Q: What does RPBE ΔSCF on r2SCAN+rVV10 geometries give for a surface Ni atom (bonded to H, 6 Al and 4 Ni; 0.2 Å below the adsorbate-free surface's top heavy atom; one of 3 alike) beside reacted trisilylamine (split into H7NSi3 (on Al and Ni) and 2 × H (on Ni)) on bare NiAl(110) (coverage 1.08 per nm²) (remark: its lab check passed, but had no case like this; other products may be lower)?
A: The core-level Ni 2p3/2 binding energy (from the Fermi level, calibrated to one measured line) is 852.81 eV and the core-level Ni 2p3/2 binding-energy shift (relative to the substrate's own line) is -0.06 eV.

Task: estimate the RPBE ΔSCF on r2SCAN+rVV10 geometries result for a surface Ni atom (bonded to 4 Si, and to Br of the adsorbate; 0.2 Å above the adsorbate-free surface's top heavy atom) beside intact adsorbed HBr on pristine NiSi(010) in the Pnma setting with b as the smallest lattice parameter (coverage 0.89 per nm²) (remark: its lab check passed, but had no case like this; the thin slab distorts; the surface is metastable, as it has a lower form; its calibration, in a metal, may not carry over; at best metastable, as a reacted form is lower).
Answer: core-level Ni 2p3/2 binding energy (from the Fermi level, calibrated to one measured line) 852.85 eV